HSE06 hybrid DFT predicts that As1 Ge1 Sb1 Zn1 (Cc) has a calculated electronic band gap of 0.65 eV.